Computed values

Within DFT-PBEsol, a neutral Fe vacancy in Sr3Fe2O4Cl2 [I4/mmm] (33-atom cell, from the pure elements) is found to have a formation energy of -0.43 eV. Within DFT (LDA), a neutral Hg self-interstitial in MgHg₃Se₂Te₂ [Cmm2, No. 35] (32-atom cell, chemical potentials of the pure elements) (remark: doubtful) is found to have a formation energy of 1.33 eV. Within revTPSS, a neutral S self-interstitial in HgZn₂S₂Se [R3m, No. 160] (24-atom cell, chemical potentials of the pure elements) (remark: doubtful: it includes the strain energy of another functional's geometry) is found to have a formation energy of 2.73 eV. Neutral H at an interstitial site in Ir₄Ga₃Al intermetallic [P4/mmm, No. 123] (32-atom cell, chemical potentials of the pure elements) was studied in OFR2 (remark: doubtful: it includes the strain energy of another functional's geometry), where its formation energy equals 1.05 eV. A neutral Cu vacancy in W2RuCuAl4 [Pmm2] (32-atom cell, from the pure elements) was studied in PET-OMAD-S (machine-learned potential), where its formation energy equals 1.27 eV. Within DFT-r2SCAN, neutral Sc on the In site in Sc₃Ru₂In₃ intermetallic [P31m, No. 157] (24-atom cell, chemical potentials of the pure elements) is found to have a formation energy of -0.08 eV. A neutral Cr monovacancy in Ta₂CrC₃ (tantalum chromium carbide) [P3̄m1, No. 164] (48-atom cell, chemical potentials of the pure elements) was studied in SevenNet-l3i5 (machine-learned potential), where its formation energy equals 2.97 eV. Within DFT-PBEsol, neutral Mg on the Al site (8-fold site) in SrMgInAl₂ intermetallic [Imm2, No. 44] (25-atom cell, chemical potentials of the pure elements) is found to have a formation energy of 0.14 eV. Within DFT-HSE06, a neutral Cl vacancy in RbLi2InCl6 [R-3] (30-atom cell, from the pure elements) is found to have a formation energy of 3.03 eV. Neutral Rh on the Mg site in MgRh₂Zn intermetallic [P4/mmm, No. 123] (32-atom cell, chemical potentials of the pure elements) was studied in r2SCAN+SOC, where its formation energy equals 1.58 eV. Within DFT-PBEsol, a neutral Pt monovacancy in YPt₂Al intermetallic [R3̄m, No. 166] (32-atom cell, chemical potentials of the pure elements) is found to have a formation energy of 1.59 eV. Within DFT-r2SCAN, a neutral Hf monovacancy in HfTiMoNi intermetallic [F4̄3m, No. 216] (32-atom cell, chemical potentials of the pure elements) is found to have a formation energy of 3.91 eV.